Computed values

* YNi4As2 (yttrium nickel arsenide) (P42/mnm, no. 136): DFT-r2SCAN hyperbolic bandwidth 0.00 eV, average interband dielectric loss factor ε″ over the 800–2500 nm band 39
* As3P (Cmcm, no. 63): DFT-r2SCAN ρλ along the worst axis 124 ×10⁻¹⁶ Ω m²